DFT results

According to PBEsol, Si with 1 Al, 1 H and 1 extra Si added (charge state +2, configuration 324009) has an E_rel (start = 0) of 0.48 eV. According to PBEsol, HfO2: monoclinic HfO2 with 1 Ag, 1 C, 1 O and 1 H added, in charge state +2, structure 9c5c06 has an E_rel (start = 0) of -0.15 eV.